DFT results

Q: What does r2SCAN on r2SCAN+rVV10 geometries give for a C atom (in C6H20Hf2N3O3; bonded to 3 H and N; one of 6 alike) of the adsorbed product of the step Hf-O-H* + Hf(NMe2)4 → Hf-O-Hf(NMe2)3* + HNMe2 (earlier: HfCl4 binds at O-H and loses Cl as HCl, then H2O replaces the grafted group's Cl with OH, releasing HCl (three times)) on low-cristobalite SiO2 (101) facet terminated by single silanols at 4.9/nm² (at a coverage of 0.61/nm²) (remark: the product may have lower forms)?
A: The C Bader charge (ground state) is 0.34 e, the Q_Bader of C (final state, incl. core-hole charge) is -0.72 e, the change in adsorbate Bader electron population from the ground state to the core-hole state (overestimates electron transfer) is 0.08 and the highest minus lowest initial-state C 1s core-level shift (CLS) among like atoms is 0.39 eV.

Task: estimate the r2SCAN on r2SCAN+rVV10 geometries result for a C atom (bonded to 2 H and 2 C; one of 2 alike) of intact adsorbed BuOH on clean (111) surface of copper (at a coverage of 1.14/nm²).
Answer: C Bader charge (ground state) 0.06 e and highest minus lowest initial-state C 1s core-level shift (CLS) among like atoms 0.22 eV

Q: What does r2SCAN on r2SCAN+rVV10 geometries give for a C atom (in C2H3O2; bonded to 2 O and C) of reacted acetic acid (split into C2H3O2 (on Zr) and H (on O)) on ZrO2(-111) (monoclinic, clean surface) (at a coverage of 0.75/nm²) (remark: other products may be lower; less sure, as electrons probably drifted into a level that the hole pulls down)?
A: The Q_Bader of C (final state, incl. core-hole charge) is 0.47 e and the change in adsorbate Bader electron population from the ground state to the core-hole state (overestimates electron transfer) is 0.28.

Q: What does r2SCAN on r2SCAN+rVV10 geometries give for a C atom (in C10H24MoN3; bonded to 3 H and C; 3.7 Å above the adsorbate-free surface's top heavy atom; one of 3 alike) of the adsorbed product of the step O-H* + Mo(NtBu)2(NMe2)2 → O-Mo(NtBu)2(NMe2)* + HNMe2 on hydroxylated m-HfO2(-111) with terminal and bridging OH coverages of 2.3 and 2.3 nm⁻² (at a coverage of 0.76/nm²) (remark: the product may have lower forms)?
A: The C Bader charge (ground state) is 0.01 e, the Q_Bader of C (final state, incl. core-hole charge) is -1.06 e, the change in adsorbate Bader electron population from the ground state to the core-hole state (overestimates electron transfer) is 0.17 and the highest minus lowest initial-state C 1s core-level shift (CLS) among like atoms is 0.10 eV.